Calculated properties

Q: What does optB88-vdW//rev-vdW-DF2 give for SiOC(CH3)(CHC(CH3)(O)) adsorbed on Ir(100) (remark: the same calculation in rev-vdW-DF2 missed its lab check)?
A: The formation energy relative to CH₄(g), H₂O(g), SiH₄(g) and H₂(g) is 1.47 eV.